r2SCAN predicts that LuCuOS (P4/nmm) has an electron occupation of the 2p subshell per oxygen atom of 4.9, an occupied O 2p band centre relative to the VBM of -4.09 eV, an electron occupation of the 3p subshell per sulfur atom of 4.9 and an occupied S 3p band centre relative to the VBM of -3.92 eV. r2SCAN gives ThMn12-type YFe12 (I4/mmm) a ⟨V_Bader⟩(Y) of 14.3 Å^3 and a ⟨V_Bader⟩(Fe) of 13.1 Å^3. r2SCAN predicts that Mg2(BO3)F (R-3c) has a B quadrupolar coupling constant C_Q (absolute value) of 2.64 MHz, a B NQR frequency ν_NQR (highest line) of 1.32 MHz, a main component V_zz of the EFG tensor at O of 5.86 ×10²¹ V/m², a quadrupole asymmetry parameter for oxygen of 0.82, an O quadrupolar coupling constant C_Q (absolute value) of 3.63 MHz and an O NQR frequency ν_NQR (highest line) of 0.989 MHz. r2SCAN gives RhPtSb (F-43m) an imaginary part of the interband dielectric function at 3 eV of 14 and an imaginary part of the interband dielectric function at 5 eV of 6.6. r2SCAN gives BaCaCu2P2 (P-3m1) a main component V_zz of the EFG tensor at Ba of -11.7 ×10²¹ V/m², a quadrupole asymmetry parameter for barium of 0.00, a Ba quadrupolar coupling constant C_Q (absolute value) of 67.0 MHz, a Ba NQR frequency ν_NQR (highest line) of 33.5 MHz, a main component V_zz of the EFG tensor at Ca of -0.45 ×10²¹ V/m² and a quadrupole asymmetry parameter for calcium of 0.00. r2SCAN+U gives NiPtSbO6 (P42nm) a density of states at the Fermi energy including spin-orbit interaction of 0.22 per eV per atom. r2SCAN predicts that CuPd4Se8 (R-3m) has an unscreened Drude ħω_p of 3.02 eV, a lowest of the three principal unscreened plasma energies of 2.69 eV, a ħω of the lowest plasmon of 19.14 eV, a quasi-static Q_LSPR (−ε_1/ε_2) at 633 nm of 0.16, a solar absorptance α_s (opaque) of 44 % and a luminous transmittance of a 10 nm thick film of 25 %. r2SCAN+rVV10 predicts that Cs2ThS3 (C2/m) has an E_form of -1.94 eV atom⁻¹. HSE06 predicts that CsKFe2I8 (C2/m) has a magnitude of the largest Fe magnetic moment within atomic spheres of 3.89 μ_B and a magnitude of the largest I magnetic moment within atomic spheres of 0.12 μ_B. r2SCAN predicts that Sb-121 Moessbauer spectrometry of Ca2YFe4SbO12 (P-1) has a ⟨δ⟩ relative to InSb of 8.09 mm/s. r2SCAN gives KLaZnS3 (Pnma) an electron occupation of the 3p subshell per potassium atom of 6.0, an occupied K 3p band centre relative to the VBM of -12.89 eV, an electron occupation of the 5d subshell per lanthanum atom of 1.7, an electron occupation of the 4f subshell per lanthanum atom of 0.2, an occupied La 4f band centre relative to the VBM of -1.15 eV and an electron occupation of the 3d subshell per zinc atom of 10. r2SCAN + SOC predicts that Ba2LaTaO6 (R-3) has a spin splitting of the valence band of 0.00 meV, a spin-splitting coefficient α_VB of 0.00 eV Å, a magnitude of the conduction-band spin splitting of 0.00 meV and a spin-splitting coefficient α for conduction electrons of 0.00 eV Å. r2SCAN predicts that BaAu3In4 (P4/mmm) has a real dielectric function ε_1(633 nm) of -16 and an imaginary dielectric function ε_2(633 nm) of 20. r2SCAN + SOC predicts that NH4LiBeF4 (Pna21) has a spin splitting of the valence band of 0.00 meV and a magnitude of the conduction-band spin splitting of 0.00 meV. r2SCAN+rVV10 predicts that CsAgCu2Se2 (C2/m) has a minimum Cu–Se interatomic distance of 2.27 angstrom, a minimum Ag–Se interatomic distance of 2.53 angstrom and a minimum Cs–Se interatomic distance of 3.58 angstrom. r2SCAN predicts that Ca2Pd2ZnGa (Ibam) has an E_form of -0.63 eV atom⁻¹. r2SCAN predicts that CaLa11 (P6/mmm) has a C11 of 45.9 GPa, a C12 of 16.9 GPa, a C13 of 9.3 GPa, a C33 of 51.8 GPa and a C44 of 13.0 GPa. r2SCAN predicts that Lu2Ni2Al (Immm) has a G of 45.8 GPa, an elastic modulus (E) of 120 GPa, a Poisson's ratio of 0.31, a density of 9.39 g/cm^3, a modulus of hydrostatic compression of 107 GPa and a universal anisotropy index A^U of 0.58. HSE06 gives Cs3Ca2Br7 (I4/mmm) a calculated minimum direct band gap of 5.82 eV and a calculated fundamental gap including spin–orbit effects of 5.56 eV. r2SCAN predicts that Ba3Sr2CaO6 (C2/m) has a mean atomic volume of 18.6 Å3/atom. r2SCAN+rVV10 predicts that US2I2 (C2/m) has an E_above_hull of 0.0 meV atom⁻¹, a cohesive energy E_c of 4.13 eV atom⁻¹, a density of 5.30 g/cm^3 and a SOC-corrected formation energy of -1.108 eV atom⁻¹. r2SCAN+rVV10 predicts that Na5OI2Br (Immm) has a mean atomic volume of 25.4 Å3/atom. r2SCAN+rVV10 gives KLi2OsBr8 (P-1) a conduction-band effective mass at 18° from the normal to the (001) plane of 11 m_0, an effective electron mass at 15° to the [110] direction of 18 m_0 and an effective electron mass at 16° to the [1−11] direction of 40 m_0. r2SCAN gives Nb12Ga3Si (Pmmm) a real dielectric function ε_1(633 nm) of 1.4 and an imaginary dielectric function ε_2(633 nm) of 27.